{"formula": "TiFe", "sg": "No. 221", "case": "(001) in-plane biaxial strain of +2.4%", "xc": "EAM (force field)", "strain energy [meV atom⁻¹]": 6.508, "⟨σ∥⟩ (tension positive) [GPa]": 3.157}
{"formula": "Hg4TeSe3", "sg": "No. 215", "case": "(001) in-plane biaxial strain of +2%", "xc": "PBE", "atomic volume [Å³ per atom]": 32.9}
{"formula": "Er2Fe2CoSn5", "sg": "No. 72", "xc": "PBE", "lattice parameter along the a axis [Å]": 10.16, "b-axis lattice constant [Å]": 13.06, "lattice parameter c [Å]": 6.133}
{"formula": "MgHfNb2", "sg": "No. 25", "case": "8 GPa", "xc": "rSCAN", "DOS within ~0.2 eV of EF [states/eV per atom]": 0.946}
{"formula": "MnFe2Co4Ni5", "sg": "No. 25", "case": "(001) in-plane biaxial strain of +1.6%", "xc": "MACE-MPA-0 (machine-learned potential)", "atomic volume [Å³ per atom]": 11.4}
{"formula": "Mg4SSe2Te", "sg": "No. 156", "xc": "PBE", "enthalpy of formation [eV/atom]": -1.18}
{"formula": "trisodium hexafluoroaluminate", "sg": "No. 225", "xc": "SCAN", "computed minimum direct band gap [eV]": 6.953}
{"formula": "VTiC2", "sg": "R-3m", "xc": "LAK", "atomic volume [Å³ per atom]": 9.7}
{"formula": "Zn3Hg3Se2Te4", "sg": "No. 156", "xc": "PBEsol", "calculated density [g cm⁻³]": 6.945, "average nearest-neighbor distance [Å]": 2.623, "lattice parameter along the a axis [Å]": 4.342, "lattice parameter c [Å]": 21.47, "mean Zn-site bond distance (CN = 4) [Å]": 2.594}
{"formula": "GaAlP2", "sg": "No. 156", "xc": "WC", "enthalpy of formation [eV/atom]": -0.49}
{"formula": "KMgBi", "sg": "P4/nmm", "xc": "revTPSS", "enthalpy of formation [eV/atom]": -0.49}
{"formula": "L12 PtNi3", "case": "cell parameters taken from PtCu3", "xc": "PBEsol", "DOS within ~0.2 eV of EF [states/eV per atom]": 1.723, "mean Fermi velocity ⟨vF⟩ [10⁵ m/s]": 2.441, "spin polarisation near the Fermi level [%]": -72.79, "largest local magnetic moment (spin contribution) [μ_B]": 0.799}
{"formula": "MgCdZn2Si2O8", "sg": "C2", "case": "-1% biaxial strain in the (010) plane", "xc": "r2SCAN", "lattice parameter along the a axis [Å]": 9.553, "b-axis lattice constant [Å]": 7.145, "lattice parameter c [Å]": 6.516, "calculated density [g cm⁻³]": 4.477, "average nearest-neighbor distance [Å]": 1.741, "shortest Cd nearest-neighbour distance [Å]": 2.132}
{"formula": "Ge2CO2", "sg": "No. 119", "case": "(001) in-plane biaxial strain of +1%", "xc": "PBE+D3", "computed electronic band gap [eV]": 1.30}
{"formula": "BaGd", "sg": "No. 221", "case": "(001) in-plane biaxial strain of +1%", "xc": "r2SCAN", "net magnetization [Bohr magnetons per atom]": 3.99}
{"formula": "Li3Fe3NbO8", "sg": "No. 166", "case": "+1.5% uniaxial deformation along [0001], cell otherwise fixed", "xc": "PBE", "net magnetization [Bohr magnetons per atom]": 0.93}